{"formula": "bare, unpassivated (101̄0) AlN", "case": "surface Al atom (bonded to 3 N, and to C of the adsorbate; level with the adsorbate-free surface's top heavy atom) beside intact adsorbed hexafluorobutadiene, adsorbate coverage of 1.08 per nm²", "xc": "PBEsol ΔSCF on r2SCAN+rVV10 geometries", "remark": "its lab check passed, but had no case like this; at best metastable, as a reacted form is lower", "Al 2p3/2 core-level shift with respect to the substrate line [eV]": 0.69}
{"formula": "hydroxylated α-Al₂O₃(0001) slab carrying 15.3 bridging OH groups per square nanometer of surface", "case": "Al atom (in CH2Al; bonded to C, and to 3 O of the surface) of the adsorbed product of the step O-AlMe2* → O-Al(CH2)* + CH4 (earlier: AlMe3 monomer binds at O-H and loses Me as CH4), adsorbate coverage of 0.73 per nm²", "xc": "HSE06 ΔSCF on r2SCAN+rVV10 geometries", "remark": "not checked against measurements; the product may have lower forms", "E_B(Al 2p3/2) − E_B(Al 2p3/2, Al bonded to 3 C in gaseous AlMe3) [eV]": -2.70}